Computed values

rhombohedral Al<sub>7</sub>GaO<sub>12</sub> [R-3] by r²SCAN -> magnetic moment 0.0 μB per atom
rhombohedral Hf<sub>2</sub>CN [R-3m] by r²SCAN -> volumetric mass density 13.19 g/cc, decomposition energy ΔE<sub>d</sub> (compound minus competing phases) 9 meV atom⁻¹, atomization energy per atom 7.84 eV per atom, density of states at the Fermi level 0.22 per eV per atom
monoclinic FeUGe, (0 0 1) slab by r²SCAN -> surface formation energy 1.5 J m-2
rhombohedral CoMgF<sub>6</sub> [R-3] by r²SCAN -> highest magnetic moment on any atom 3.39 μ_B, volume magnetization μ<sub>0M</sub> 0.00 T, energy advantage of parallel spin alignment over the best alternative arrangement -8 meV per magnetic atom
HfGeO4 [I41/amd] by G₀W₀@r²SCAN -> hole complexity factor (G0W0) 3.2, G0W0 hole effective mass along the lightest direction 2.03 m_0, one-shot GW effective mass of holes in the heaviest direction 4.83 m_0, assured hole Fermi-surface complexity factor N<sub>v</sub>*K* at the G₀W₀ level 1.7, assured valence-band density of states effective mass in the G0W0 approximation 4.39 m_0
orthorhombic ZrAgCsTe<sub>3</sub> [Cmcm] by r²SCAN+rVV10 -> bulk modulus B<sub>0</sub> 29 GPa
brannerite-type ZnV2O6 [C2/m] by Meep, on r²SCAN with the gap of HSE06 -> wire grid polarizer contrast ratio at 248 nm 38.9 dB, wire-grid transmission for the passed polarisation at 248 nm 33 %
Cd5TeS4 [I-4m2] by BSE on r²SCAN -> X-ray linear dichroism (XLD) at the sulfur K edge 0.07 Mb, BSE core-exciton binding energy of the first S K-edge peak -1.7 eV
trigonal Ga<sub>3</sub>Au<sub>2</sub>Pd [P-3m1] by r²SCAN -> calculated band gap E<sub>g</sub> 0.0 eV
orthorhombic YSi<sub>2</sub> [Cmmm] by r²SCAN -> photon-energy span of the hyperbolic band 0.00 eV, CIELAB chroma 4, L* colour parameter 82, color coordinate a* 1, colour coordinate b* 4, minimum ħω_p over polarizations 2.81 eV
triclinic Ga<sub>3</sub>Ca<sub>3</sub>N<sub>5</sub> [P-1], start: r²SCAN by GW (G₀W₀@r²SCAN) -> calculated band gap E<sub>g</sub> 3.1 eV
monoclinic Ga<sub>3</sub>SiCN<sub>3</sub> [Pm] by DD-r²SCANH with spin-orbit coupling -> DD-r²SCANH direct–fundamental gap difference E<sub>g</sub>,dir − E<sub>g</sub> 0.00 eV